Simulation summary

According to r2SCAN+D3(BJ), a neutral selenium vacancy (VSe) (site 1 of 3) in Hf3ZrSe3Te5 in P3m1 (48-site supercell) has an average outward breathing displacement of the defect's nearest neighbours of 0.036 Å and a max. displacement of host atoms of 0.050 Å.
According to r2SCAN meta-GGA, neutral antisite selenium on the tellurium sublattice (SeTe) in Zn4Se3Te in I-42m (32-site supercell) has an average outward breathing displacement of the defect's nearest neighbours of -0.124 Å and a max. displacement of host atoms of 0.124 Å.
According to r2SCAN meta-GGA, a neutral phosphorus vacancy (VP) (site 3 of 8) in In3Al5P8 in R3m (48-site supercell) has an average outward breathing displacement of the defect's nearest neighbours of -0.288 Å and a max. displacement of host atoms of 0.409 Å.
According to r2SCAN meta-GGA, a neutral yttrium vacancy (VY) in YNiGa in Pnma (24-site supercell) has an average outward breathing displacement of the defect's nearest neighbours of -0.030 Å and a max. displacement of host atoms of 0.294 Å.
At the r2SCAN meta-GGA level, neutral antisite silver on the aluminum sublattice (AgAl) (site 1 of 2) in Ag3Al4 in R3 (28-site supercell) shows an average outward breathing displacement of the defect's nearest neighbours of 0.017 Å and a max. displacement of host atoms of 0.052 Å.
At the r2SCAN meta-GGA level, a neutral Sc vacancy (site 1 of 2) in Sc2PBi in R3m (28-atom cell) shows an average outward breathing displacement of the defect's nearest neighbours of 0.044 Å and a max. displacement of host atoms of 0.150 Å.
At the r2SCAN meta-GGA level, a neutral indium vacancy (VIn) (site 2 of 2) in YScInN3 in C2 (48-site supercell) shows an average outward breathing displacement of the defect's nearest neighbours of 0.162 Å and a max. displacement of host atoms of 0.178 Å.
At the r2SCAN meta-GGA level, a neutral lanthanum vacancy (VLa) in LaIrRhSnP in P4/nmm (30-site supercell) shows an average outward breathing displacement of the defect's nearest neighbours of -0.020 Å and a max. displacement of host atoms of 0.057 Å.
According to r2SCAN meta-GGA, a neutral silver vacancy (VAg) (site 3 of 3) in Ca2Ag4ZnAl3 in P-4m2 (30-site supercell) has an average outward breathing displacement of the defect's nearest neighbours of -0.222 Å and a max. displacement of host atoms of 0.292 Å.
At the r2SCAN meta-GGA level, a neutral Mo vacancy (site 1 of 2) in NbW3Mo2C3 in P3m1 (36-atom cell) shows an average outward breathing displacement of the defect's nearest neighbours of -0.010 Å and a max. displacement of host atoms of 0.074 Å.
According to DFT (PBEsol), a neutral Te vacancy in La5Si2Te in Fmmm (32-atom cell) has an average outward breathing displacement of the defect's nearest neighbours of -0.064 Å and a max. displacement of host atoms of 0.575 Å.
At the r2SCAN meta-GGA level, neutral antisite magnesium on the iridium sublattice (MgIr) in MgIrO4 in P2_1/c (24-site supercell) shows an average outward breathing displacement of the defect's nearest neighbours of 0.095 Å and a max. displacement of host atoms of 0.173 Å.
According to r2SCAN meta-GGA, a neutral sulfur vacancy (VS) (site 2 of 4) in pseudo-hollandite TlCr5S8 (28-site supercell) (remark: not the ground state) has an average outward breathing displacement of the defect's nearest neighbours of 0.117 Å and a max. displacement of host atoms of 0.488 Å.
At the r2SCAN meta-GGA level, a neutral V vacancy (site 1 of 4) in V15Pt in Pm-3m (32-atom cell) shows an average outward breathing displacement of the defect's nearest neighbours of -0.177 Å and a max. displacement of host atoms of 0.177 Å.
At the r2SCAN meta-GGA level, a neutral cadmium vacancy (VCd) (site 2 of 3) in Cd3Hg2Te5 in Cm (30-site supercell) shows an average outward breathing displacement of the defect's nearest neighbours of -0.247 Å and a max. displacement of host atoms of 0.311 Å.
At the r2SCAN meta-GGA level, a neutral zirconium vacancy (VZr) (site 2 of 5) in HfZr5NbN7 in R3m (42-site supercell) shows an average outward breathing displacement of the defect's nearest neighbours of 0.083 Å and a max. displacement of host atoms of 0.199 Å.
At the r2SCAN meta-GGA level, a neutral zinc vacancy (VZn) in NbPd5Zn in P4/mmm (28-site supercell) shows an average outward breathing displacement of the defect's nearest neighbours of -0.053 Å and a max. displacement of host atoms of 0.053 Å.
At the r2SCAN meta-GGA level, neutral K on the Rb site in RbKPdBr4 in Pmmm, No. 47 (28-atom cell) shows an average outward breathing displacement of the defect's nearest neighbours of -0.059 Å and a max. displacement of host atoms of 0.065 Å.
According to DFT (PBEsol), a neutral Ag vacancy in V2AgO6 in P-1 (36-atom cell) has an average outward breathing displacement of the defect's nearest neighbours of 0.175 Å and a max. displacement of host atoms of 0.254 Å.
At the r2SCAN meta-GGA level, neutral antisite zinc on the yttrium sublattice (ZnY) in Y2AuZn7 in P-4m2 (30-site supercell) shows an average outward breathing displacement of the defect's nearest neighbours of 0.021 Å and a max. displacement of host atoms of 0.126 Å.
According to r2SCAN meta-GGA, a neutral molybdenum vacancy (VMo) in Mo4Cr in I4/m (25-site supercell) has an average outward breathing displacement of the defect's nearest neighbours of -0.018 Å and a max. displacement of host atoms of 0.058 Å.
At the r2SCAN meta-GGA level, neutral antisite bromine on the iodine sublattice (BrI) in Cu2HgBr3I in P1 (35-site supercell) shows an average outward breathing displacement of the defect's nearest neighbours of -0.040 Å and a max. displacement of host atoms of 0.083 Å.
At the r2SCAN meta-GGA level, neutral antisite rhodium on the gallium sublattice (RhGa) in LiRh4GaO8 in F-43m (56-site supercell) shows an average outward breathing displacement of the defect's nearest neighbours of 0.186 Å and a max. displacement of host atoms of 0.186 Å.
According to r2SCAN meta-GGA, a neutral platinum vacancy (VPt) (next to 4 Pt and 8 Zn) in Pt3AuZn2 in P4/mmm (24-site supercell) has an average outward breathing displacement of the defect's nearest neighbours of -0.017 Å and a max. displacement of host atoms of 0.080 Å.
At the r2SCAN meta-GGA level, a neutral titanium vacancy (VTi) (next to 1 Pd, 4 Rh and 9 Ti) in Ti4RhPd in P4/mmm (54-site supercell) shows an average outward breathing displacement of the defect's nearest neighbours of -0.023 Å and a max. displacement of host atoms of 0.096 Å.
According to r2SCAN meta-GGA, a neutral indium vacancy (VIn) (3-fold site) in InAlO3 in R3 (40-site supercell) has an average outward breathing displacement of the defect's nearest neighbours of -0.001 Å and a max. displacement of host atoms of 0.181 Å.
According to r2SCAN meta-GGA, a neutral cadmium vacancy (VCd) (site 2 of 4) in MgCd2ZnO4 in P3m1 (48-site supercell) has an average outward breathing displacement of the defect's nearest neighbours of 0.166 Å and a max. displacement of host atoms of 0.543 Å.
According to r2SCAN meta-GGA, a neutral K vacancy in KInTe2 in I4/mcm (32-atom cell) has an average outward breathing displacement of the defect's nearest neighbours of -0.056 Å and a max. displacement of host atoms of 0.412 Å.
At the r2SCAN meta-GGA level, a neutral chlorine vacancy (VCl) in Ba3InSe4Cl in I4/mcm (36-site supercell) (remark: doubtful: the cell's symmetry or starting geometry may have kept it from a lower structure) shows an average outward breathing displacement of the defect's nearest neighbours of 0.141 Å and a max. displacement of host atoms of 0.209 Å.
According to r2SCAN meta-GGA, a neutral iron vacancy (Vac(Fe)) (8-fold site) in VFe4Al3 in P4/mmm (32-site supercell) (remark: doubtful) has an average outward breathing displacement of the defect's nearest neighbours of 0.041 Å and a max. displacement of host atoms of 0.086 Å.
At the r2SCAN meta-GGA level, a neutral Ir-on-Rh antisite in La2Ir3RhSi4 in P-4m2 (40-atom cell) shows an average outward breathing displacement of the defect's nearest neighbours of -0.001 Å and a max. displacement of host atoms of 0.004 Å.
At the r2SCAN meta-GGA level, a neutral N vacancy in NbCrN in P4/nmm (24-atom cell) shows an average outward breathing displacement of the defect's nearest neighbours of -0.014 Å and a max. displacement of host atoms of 0.068 Å.